formula & space group & functional & mean atomic volume [Å³ per atom] \\
\hline
Sr4Cr3O10 & I4/mmm & r2SCAN+U & 11.9 \\
tetragonal TlBi$_{2}$O$_{4}$Br & No. 129 & r2SCAN+rVV10 & 17.5 \\
tetragonal Na$_{2}$RhH$_{2}$ (sodium rhodium hydride) & No. 139 & rev-vdW-DF2 & 13.0 \\
tetragonal K$_{4}$Os$_{2}$TaNbO$_{12}$ & No. 141 & r2SCAN+rVV10 & 12.2 \\